{"formula": "AuLaGe", "sg": "#187", "case": "In-for-Ge substitution (In_Ge), 1/12 substitution", "xc": "DFT-PBEsol", "DOS within ~0.4 eV of E_F [states/eV per atom]": 0.626}
{"formula": "MgPb2SSe2", "sg": "Imm2", "case": "(010) surface, 5.9 Å film", "xc": "DFT (LDA)", "remark": "doubtful: it includes the strain energy of another functional's geometry", "surface formation energy [J m⁻²]": 0.3}
{"formula": "La4PdAg3", "sg": "P4/mmm", "case": "Zn substituting for Pd, 1 in 4", "xc": "DFT-r2SCAN", "DOS within ~0.4 eV of E_F [states/eV per atom]": 0.890}
{"formula": "Al4CuNi2Co", "sg": "#99", "case": "neutral Al-on-Co antisite defect (Al_Co), 32-atom cell, μ_i = μ_i(pure element)", "xc": "DFT-r2SCAN", "remark": "doubtful", "E_form [eV]": 1.8}
{"formula": "Pt2Co3Ni2Al7", "sg": "P2/m", "xc": "DFT-HSE06", "net magnetization [μB per atom]": 0.3}
{"formula": "Ag2GeS3", "sg": "#9", "xc": "MACE-MPA-0 (machine-learned potential)", "formation energy [eV atom⁻¹]": -0.2, "experiment": "Ag2GeS3 (Cmc21): formation enthalpy -198 kJ/mol (298 K, EMF)"}
{"formula": "AlGa2P3", "sg": "#8", "case": "neutral Ga vacancy (V_Ga) (site 4 of 4), 36-atom cell, μ_i = μ_i(pure element)", "xc": "DFT-r2SCAN", "E_form [eV]": 4.9}
{"formula": "K5H3F2", "sg": "#12", "xc": "DFT (LDA)", "remark": "doubtful: it includes the strain energy of another functional's geometry", "formation energy [eV atom⁻¹]": -1.3}